crystal	space group	functional	result
ω-Zr	P6/mmm	DFT (r2SCAN)	reflectance (450 nm) 58 %; reflectance (550 nm) 57 %; reflectance (633 nm) 57 %; reflectance (650 nm) 56 %
orthorhombic CuScHfS<sub>4</sub>	Imma	r2SCAN + spin-orbit coupling	valence spin splitting 0.00 meV; valence spin splitting coefficient α 0.00 eV Å; conduction spin splitting 0.00 meV; conduction spin splitting coefficient α 0.00 eV Å
orthorhombic LaMgPd	Pnma	DFT (r2SCAN)	reflectance (450 nm) 48 %; reflectance (550 nm) 55 %; reflectance (633 nm) 57 %; reflectance (650 nm) 58 %
Ca2Pd5SnGe2	P4/mbm	DFT (r2SCAN)	volume 18.4 Å³ per atom
monoclinic NiInZrTe<sub>3</sub>	P2<sub>1</sub>/m	r2SCAN+rVV10	field gradient Vzz (Ni) 3.72 ×10²¹ V/m²; field gradient's asymmetry (Ni) 0.90; quadrupole coupling size (Ni) 14.6 MHz; highest NQR line (Ni) 8.21 MHz; field gradient Vzz (In) 3.38 ×10²¹ V/m²; field gradient's asymmetry (In) 0.56
orthorhombic VMn<sub>3</sub>Ru<sub>4</sub>	Pmmm	DFT (r2SCAN)	volume 13.4 Å³ per atom
monoclinic K<sub>3</sub>PmHo<sub>2</sub>S<sub>6</sub>	C2/m	r2SCAN+rVV10	electron mass (along b) 0.50 m_e; electron mass (along a) 0.50 m_e; electron mass (normal to the ab plane) 0.72 m_e
orthorhombic Ti<sub>2</sub>CBi	Pmmn	r2SCAN+rVV10	permittivity at 633 nm (ε1) 5.9; permittivity at 633 nm (ε2) 16